Si(100)-(2×1), with one Cl on each dimer atom, C atom (in C4H10AlO; bonded to 3 H and C; one of 2 alike) of reacted AlMe2(OiPr) (split into C4H10AlClO (with Cl from the slab, with no bond to the surface) and CH3 (on Si)), coverage 0.85 per nm²; HSE06 ΔSCF on r2SCAN+rVV10 geometries (remark: its lab check passed, but had no case like this; other products may be lower); carbon 1s ionisation energy referred to the adsorbate-free surface's vacuum level after calibration against a single measured line: 289.46 eV
amorphous In-Ga-Zn-O (In:Ga:Zn = 1:1:2), O atom (neighbours Ga at 1.83 Å (which has 4 O), Zn at 1.94 Å (4 O), Zn at 1.94 Å (5 O)), defect-free, melt-quenched sample 4, broadened by 1 eV, energy scale aligned to the experimental peak of ZnO; r2SCAN with a full core hole (remark: not checked against measurements; a learned potential made the glass); maximum cross-section σ_max of the 1st of 3 O K-edge absorption peaks: 1.01 Mb; cross section at the 2nd of 3 maxima in the O K-edge NEXAFS: 1.02 Mb; peak absorption cross section σ_peak at the oxygen K edge (3rd peak out of 3): 0.81 Mb
amorphous In-Ga-Zn-O (In:Ga:Zn = 4:1:1), In atom (bonded to 5 O; 3.80 Å from the defect) at an O vacancy holding one H (charge +1; as H on metal; the missing O was bonded to 1 In and 2 Ga; nearest metals Ga at 1.8 Å, In at 2.3 Å, Ga at 2.7 Å, In at 3.6 Å and In at 3.6 Å); HSE06 on r2SCAN geometries (remark: such values missed their lab check, which had only other elements; a learned potential made the glass); ¹¹⁵In quadrupolar coupling constant C_Q: -163 MHz
the gas-phase dissociation SnO(OH)2 → SnO(OH) + OH; PBE0-D3(BJ)//ωB97X-D3(BJ) (remark: not checked against measurements); bond dissociation energy D_0: 2.78 eV
InGaZnO4 (amorphous, low density, 5.24 g/cm³), O atom (bonded to 2 In and 1 Ga; 2.74 Å from the defect) at interstitial H (charge -1; as H on metal; nearest metals Zn at 1.6 Å, In at 2.0 Å, Ga at 2.9 Å, Ga at 3.1 Å and In at 3.3 Å); r²SCAN (remark: not checked against measurements; a learned potential made the glass; usually not the lowest form at this charge; without the cell's charged background, about 0.2 eV higher per unit of positive charge; with the core hole its sign may differ); initial-state O 1s core-level shift (CLS) from the mean O binding energy in the defect-free film: 0.01 eV; initial-state O 1s core-level binding energy shift relative to the same atom in the defect-free structure: -0.26 eV
BaAu5 intermetallic in P6/mmm, cell and coordinates from the r²SCAN meta-GGA; LAK + Boltzmann transport with a constant mean free path (remark: the same calculation in r2SCAN missed its lab check; a component's sign depends on the scattering that is assumed; so anisotropic that a polycrystal's value can lie far from the mean); ordinary Hall coefficient R_0 at 295 K in a weak field parallel to a (negative for electron-like carriers): -0.711 ×10⁻¹⁰ m³/C; ordinary weak-field Hall coefficient at 295 K with the field along the c axis (negative for electron-like carriers): -4.48 ×10⁻¹⁰ m³/C; direction-averaged initial slope dρ_H/dB of the ordinary Hall resistivity at 295 K (negative if electron-like): -1.97 ×10⁻¹⁰ m³/C
aqueous cleavage of the Si-N bond of Si(NH2)2-NH in the ring Si(NH2)2NH(SiH2NH) (a cluster model of silicon nitride) by water, model with 3 extra explicit waters, reacting associatively in pure water; PBE0-D3(BJ)/SMD//B3LYP-D4 (remark: this method missed its lab check; in ωB97M-V/SMD it lies below a neighboring minimum, so is no barrier from that side); Gibbs free energy of TS3 (Si-N bond cleavage and H transfer) relative to the separated reactants at 25 °C: -26.9 kJ mol⁻¹
CHNC adsorbed on the Co/Si-terminated CoSi(100) surface; r2SCAN+rVV10//rev-vdW-DF2 (remark: the same calculation in rev-vdW-DF2 missed its lab check; the slab's lower magnetic state isn't used); energy of formation from CH4(g), NH3(g) and H2(g): 4.06 eV
gaseous Rh(CO), name: carbonylrhodium; binary-encounter-Bethe (BEB) theory on Hartree-Fock orbitals with an ωB97M-V threshold (remark: not checked against measurements; Hartree-Fock's electronic state may differ from DFT's); maximum total electron ionization cross section σ_max: 8.67 Å²; electron energy at the ionization cross section maximum: 83 eV
fluorinated monoclinic ZrO2(-111), with 18.0 F per nm², etch step HBr(g) → Br (on 1 Zr) + H (on 1 O) (HBr splitting its H-Br bond, starting over Zr and O), 1.33 nm² cell; r2SCAN+rVV10 (remark: a surface atom is also pulled from its site; the surface is metastable, as it has a lower form; charges from the smooth valence density); overall Bader (AIM) charge on the atoms of gas-phase origin with the products adsorbed on the surface: 0.23 e
OH-terminated amorphous SiO2 (4.1 OH nm⁻²), reaction O-H* + HfCl4 → O-HfCl3* + HCl at a full inhibitor layer of tris(dimethylamino)(methyl)silane (bound by SiMe(NMe2)3 + H* → SiC5H15N2* + C2H7N; 1.4 per nm²), at a gas pressure of 10 Pa, in a 1.45 nm² simulation cell; transition-state theory on HSE06-D3(BJ)//r2SCAN+rVV10 (remark: not checked against measurements; one patch of a glass that a learned potential made; the slab has a lower form; with estimated vibrations); Arrhenius activation energy of the reaction from the adsorbed state at 250 °C: 0.72 eV; log10 k_fwd (k_fwd in s⁻¹, adsorbed reactant) at 250 °C: 6.2; log10 of the reactive sticking probability at 250 °C: -3.1
hydrogenated amorphous silicon carbonitride (SiCN:H) with 21% H (modelled as Si46N32C26H28), one He atom, at one cell's lowest site, centred 2.59 Å from the nearest atom of the undisturbed glass, closest contact He to H 2.59 Å; r2SCAN+rVV10 (remark: not checked against measurements; the glass is a bond-switching model); solution energy (relative to the free gas, negative if bound): -0.05 eV; ZPE correction to the solution energy: 0.01 eV